| crystal | space group | case | theory | result |
|---|---|---|---|---|
| ZnBe3Te4 | I-42m, No. 121 | - | DD-r2SCANH with spin-orbit coupling | bandgap difference (lowest direct − fundamental, DD-r2SCANH) 0.00 eV |
| Sr6ZrO8 | Fm-3m, No. 225 | - | r²SCAN | magnetic moment 0.00 μB per atom |
| HoCr6Ge4C | R-3m | - | r²SCAN | mean atomic volume 14.5 Å^3/atom |
| HgCdSn2P4 | I-4, No. 82 | - | HSE | computed bandgap 0.80 eV |
| MnNi4Ga2Al | R-3m, No. 166 | (11-20) facet | r²SCAN | E_vac − E_F 4.76 eV |
| SrLaMgTaO6 | Pc, No. 7 | - | HSE | computed direct band gap 5.89 eV; computed band-gap energy (incl. SOC) 5.83 eV; density 6.91 g cm⁻³; energy relative to the most stable decomposition products -5 meV/atom |
| NbSiB | Cmcm, No. 63 | - | GGA-PBEsol | enthalpy of formation -0.69 eV atom⁻¹ |
| GaAl2Sb3 | I-4m2, No. 119 | - | r2SCAN+rVV10 | density 4.67 g cm⁻³; energy relative to the most stable decomposition products 3 meV/atom; E_coh 3.36 eV atom⁻¹ |
| Rb2AlOHF5 | P2, No. 3 | - | r2SCAN+rVV10 | magnetic moment 0.00 μB per atom |
| CaRuSi3 | I4mm, No. 107 | - | r²SCAN | enthalpy of formation -0.49 eV atom⁻¹ |
| MgTiB2O6 | R-3, No. 148 | temperature: 300 | Boltzmann equation in PET-MAD, on a structure that the potential relaxed and DFT didn't | mean lattice thermal conductivity κ_L at 300 K (BTE, machine learning potential) 10.89 W/(m·K); lattice thermal conductivity along the most conductive direction at 300 K from the Boltzmann transport equation with a machine-learned potential 12.13 W/(m·K); smallest eigenvalue of κ_lat (ML potential, phonon BTE, T = 300 K) 8.39 W/(m·K); highest-to-lowest directional ratio of lattice thermal conductivity κ_l at 300 K obtained by solving the BTE with a machine learning potential (MLP) 1.45; average isotopically pure lattice thermal conductivity at 300 K (BTE, machine-learning potential) 11.15 W/(m·K); mean relative phonon linewidth at 300 K (BTE, machine-learning potential) 1.15 % |
| Na2WO4 | Fd-3m | - | HSE | computed bandgap 6.82 eV |
| Bi2MgTiO6 | R3, No. 146 | gap: HSE06, wavelength: 532, pitch: 239, height: 266 | Meep, on r2SCAN with the gap of HSE06 | efficiency η of a metalens zone (λ = 532 nm) 53 % |
| Fe2CoNi | Pmmm, No. 47 | - | r²SCAN | enthalpy of formation -0.09 eV atom⁻¹ |
| Pd5Ga2O8 | C2/m, No. 12 | - | r2SCAN, with independent particles | k_film(193 nm) 1.37; refractive index n of the film at 193 nm 2.03 |
| Mg3Ti5N8 | R-3m, No. 166 | - | r²SCAN | mean atomic volume 9.6 Å^3/atom |
| Ti2GaC MAX phase | P63/mmc, No. 194 | spin-orbit: if heavy | phonons alone in r2SCAN, at 300 K | intrinsic (phonon-limited) resistivity ρ_e-ph at T = 300 K (r²SCAN plus SOC correction, if any) 14.61 uOhm cm; electron λ_mfp (300 K, r2SCAN, any SOC correction applied) 11.5 nm |
| Pt3WO6 | R-3, No. 148 | - | r²SCAN | enthalpy of formation -0.97 eV atom⁻¹ |
| YNbCo2Sb2 | P-4m2, No. 115 | - | r²SCAN | shear modulus 76 GPa; Young's modulus 192 GPa |
| GeSiO4 | Cmmm | temperature: 300, mass of: Si, mass: 72.6 | Boltzmann equation in the hybrid HSE06, with Si's mass set to 72.6 | relative coherence contribution to the lattice thermal conductivity at 300 K (BTE, HSE06, mass of one element modified) 0.58 %; four-phonon scattering fraction for heat-carrying phonons at 300 K (BTE, HSE06, one element's mass changed) 2.2 %; κ_L-weighted median phonon MFP at 300 K (HSE06 BTE, one element's atomic mass modified) 74.8 nm; lattice thermal conductivity along the a axis at 300 K from the Boltzmann transport equation using HSE06, with the mass of one element altered 39.05 W/(m·K); κ_ph,b (300 K, HSE06 BTE, modified mass for one atomic species) 46.78 W/(m·K); c-axis lattice thermal conductivity κ_l at T = 300 K from Boltzmann transport with the HSE06 hybrid functional and a modified mass for one element 66.86 W/(m·K) |
| Mg6Se7 | P-3m1 | - | HSE | computed bandgap 2.03 eV |
| ZrSeS | P3m1, No. 156 | - | r2SCAN+rVV10, without spin-orbit coupling, at 300 K | electron DOS mass 2.05 m₀; DOS effective mass m_d* for holes 1.60 m₀ |
| HgTe9 | C2, No. 5 | - | HSE | computed direct band gap 1.13 eV |
| Nb6C5N | C2/m | - | r²SCAN | mean atomic volume 11.2 Å^3/atom |